Computed values

Au2Cu in I4/mmm, substitutional cadmium impurity at the gold site, 1 in 18 by LDA (remark: doubtful: the cells may differ in a second way, such as a distortion that only some of them made, so their differences needn't come from the stated change) → density of states within about 0.4 eV of the Fermi energy 0.286 states/eV per atom
Y4Sn3 in I-43d, neutral yttrium monovacancy, 28-atom cell by BEEF-vdW → density of states within about 0.4 eV of the Fermi energy 0.596 states/eV per atom
TaWSe2Te2 in P3m1, neutral selenium antisite on the tellurium site (site 4 of 4), 36-atom cell by r²SCAN+rVV10 → density of states within about 0.4 eV of the Fermi energy 0.392 states/eV per atom
Ba3Nb4O12 in Im-3m, substitutional potassium impurity at the barium site, 1 in 6 by r²SCAN+SOC → density of states within about 0.4 eV of the Fermi energy 0.162 states/eV per atom
Zr4InN3 in P63/mmc by r2SCAN → density of states within about 0.4 eV of the Fermi energy 0.272 states/eV per atom
ZrNbN2 in P63mc, neutral H interstitial, 32-atom cell by AM05 → density of states within about 0.4 eV of the Fermi energy 0.348 states/eV per atom
SrPdSb in P63/mmc, neutral native antimony interstitial, 24-atom cell by SCAN+rVV10 (remark: doubtful) → density of states within about 0.4 eV of the Fermi energy 0.349 states/eV per atom
Na3B20 in Cmmm by r²SCAN+D3(BJ)-ATM → density of states within about 0.4 eV of the Fermi energy 0.085 states/eV per atom
SrRu2BGe2 in P4/mmm by MS-PBEl → density of states within about 0.4 eV of the Fermi energy 0.373 states/eV per atom
Pt3PdNi7 in P1, neutral nickel antisite on the platinum site (site 1 of 3), 33-atom cell by PBEsol → density of states within about 0.4 eV of the Fermi energy 1.481 states/eV per atom, spin polarization near EF -54.82 %, total magnetic moment per cell 18.72 μB, largest on-site spin moment 0.759 μB
TiTa3 in P4/mmm, neutral tantalum monovacancy (next to 8 Ta), 32-atom cell by r²SCAN+SOC → density of states within about 0.4 eV of the Fermi energy 1.356 states/eV per atom
Ba3CaRu2O9 in P-3m1 by PBEsol → density of states within about 0.4 eV of the Fermi energy 0.589 states/eV per atom
W7MoN8 in P2 by r2SCAN → density of states within about 0.4 eV of the Fermi energy 0.498 states/eV per atom
CuAl2-type In2Cu by r2SCAN → density of states within about 0.4 eV of the Fermi energy 0.351 states/eV per atom
Au4In5Sn3 in R3m by PBEsol → density of states within about 0.4 eV of the Fermi energy 0.351 states/eV per atom, VRH shear modulus G 20.53 GPa, Hill-averaged Young's modulus 56.34 GPa, stiffness matrix element C11 101.1 GPa, stiffness matrix element C12 57.71 GPa, stiffness matrix element C13 61.36 GPa
TaCrN in P31m by PBEsol → density of states within about 0.4 eV of the Fermi energy 0.693 states/eV per atom
Zr6MnSi2 in P31m by HSE06 → density of states within about 0.4 eV of the Fermi energy 0.848 states/eV per atom
Ca2Zn2In in P4/mbm, substitutional silver impurity at the indium site, 1 in 6 by PBEsol → density of states within about 0.4 eV of the Fermi energy 0.600 states/eV per atom
LaNiGa3 in I4mm by AM05 → density of states within about 0.4 eV of the Fermi energy 0.505 states/eV per atom
Sc3Hf5N8 in R-3m, neutral hafnium monovacancy (site 2 of 3), 32-atom cell by r²SCAN+SOC → density of states within about 0.4 eV of the Fermi energy 0.197 states/eV per atom
Ta10Nb3 in P-1 by r2SCAN → density of states within about 0.4 eV of the Fermi energy 1.279 states/eV per atom
Pd8PtTe6 in Pm, middle pair by r2SCAN → density of states within about 0.4 eV of the Fermi energy 0.517 states/eV per atom, pairwise interaction energy ΔE_int (positive = repulsive) -0.005 eV
Nb2MoSi2 in P4/mbm, neutral niobium antisite on the molybdenum site, 30-atom cell by MS0 → density of states within about 0.4 eV of the Fermi energy 0.570 states/eV per atom
Nb5V in C2/m, Mo substituting for Nb (site 3 of 3), 1 in 20 by MS-PBEl → density of states within about 0.4 eV of the Fermi energy 1.367 states/eV per atom